Within r2SCAN+rVV10, KAcSiSe4 (space group P21/m, no. 11) is found to have a nearest neighbours (Si–Se) of 2.24 Å, a nearest neighbours (Ac–Se) of 3.10 Å and a nearest neighbours (K–Se) of 3.34 Å.

DyMn2 (space group Fd-3m) was studied in r2SCAN, where its nearest neighbours (Mn–Mn) equals 2.76 Å and its nearest neighbours (Dy–Mn) equals 3.24 Å.

Within r2SCAN, YCuSe2 (space group P21/c, no. 14) is found to have a nearest neighbours (Cu–Se) of 2.43 Å and a nearest neighbours (Y–Se) of 2.87 Å.

CsLiZnPo2 (space group I-4m2, no. 119) was studied in r2SCAN+rVV10, where its nearest neighbours (Li–Po) equals 2.81 Å, its nearest neighbours (Zn–Po) equals 2.81 Å and its nearest neighbours (Cs–Po) equals 3.96 Å.

Within r2SCAN, Sr3Pd4Ga2 (space group C2/m, no. 12) is found to have a nearest neighbours (Pd–Ga) of 2.55 Å and a nearest neighbours (Sr–Pd) of 3.10 Å.

HfPd7P2 (space group I4/mmm, no. 139) was studied in r2SCAN, where its nearest neighbours (Pd–P) equals 2.44 Å, its nearest neighbours (Hf–Pd) equals 2.83 Å and its nearest neighbours (Pd–Pd) equals 2.83 Å.

Hf2NiGeSi (space group C2/m) was studied in r2SCAN, where its nearest neighbours (Ni–Si) equals 2.25 Å, its nearest neighbours (Ni–Ge) equals 2.39 Å and its nearest neighbours (Hf–Ge) equals 2.71 Å.

Within r2SCAN, Pu3Au4Zn2 (space group C2/m, no. 12) is found to have a nearest neighbours (Au–Zn) of 2.60 Å and a nearest neighbours (Pu–Au) of 3.08 Å.